Calculated properties

Calculations on a (102)-oriented BeGa2Te4 surface (#82) (against: TiO2) with band alignment (HSE06, as a correction to r2SCAN+rVV10) yield a barrier for electrons from rutile TiO2 by HSE06 of 0.92 eV, a barrier for holes from rutile TiO2 by HSE06 of -2.73 eV and a limiting barrier from rutile TiO2 by HSE06 of -2.73 eV.

With band alignment (HSE06, as a correction to r2SCAN), we obtain for a (10-10)-oriented 2H-AlAuO2 surface (against: TiO2) a barrier for electrons from rutile TiO2 by HSE06 of 1.20 eV, a barrier for holes from rutile TiO2 by HSE06 of -2.80 eV and a limiting barrier from rutile TiO2 by HSE06 of -2.80 eV.

With band alignment (HSE06, as a correction to r2SCAN+rVV10), we obtain for a (11-20)-oriented S2ScTl surface (#194) (against: TiO2) a barrier for electrons from rutile TiO2 by HSE06 of 1.99 eV, a barrier for holes from rutile TiO2 by HSE06 of -3.93 eV and a limiting barrier from rutile TiO2 by HSE06 of -3.93 eV.